According to r²SCAN, an O atom (bonded to 2 Ga and 1 Zn; 2.96 Å from the defect) at interstitial H (charge -1; as H on metal; nearest metals Zn at 1.7 Å, Ga at 1.7 Å, Zn at 2.7 Å, Ga at 3.2 Å and Ga at 3.2 Å) in amorphous InGaZnO4 (remark: such values missed their lab check; a learned potential made the glass; usually not the lowest form at this charge) has a NQCC C_Q for ¹⁷O of 5.98 MHz and a quadrupolar asymmetry of 0.31.